First-principles data

PBE+D3(BJ) run on LiSbF2Br2 in Pmn21 finished: calculated density = 4.552 g/cm3, mean nearest-neighbour distance = 2.239 Å, length of lattice vector a = 3.914 Å, unit cell dimension b = 6.657 Å, unit-cell edge length c = 9.142 Å, average distance from the Li site to its 5 nearest neighbors = 2.397 Å
GGA-PBE run on Mg3S2Te in P3m1 finished: calculated density = 2.762 g/cm3, mean nearest-neighbour distance = 2.518 Å, length of lattice vector a = 4.205 Å, unit-cell edge length c = 10.39 Å, average distance from the Mg site to its 4 nearest neighbors = 2.589 Å